First-principles data

[LAK on r2SCAN geometries] non-crystalline InGaZnO₄ formed by cooling at 3 kelvin per picosecond, O atom (bonded to 1 Ga and 2 Zn; to 1 In, 1 Ga and 2 Zn without the defect; 3.43 Å from the defect) at an O vacancy (charge +2; the missing O was bonded to 1 In, 1 Ga and 1 Zn; nearest metals Zn at 2.3 Å, Zn at 2.8 Å, Ga at 3.0 Å, Ga at 3.0 Å and In at 3.2 Å) (remark: such values missed their lab check; a learned potential made the glass): quadrupole coupling C_Q of ¹⁷O = 4.37 MHz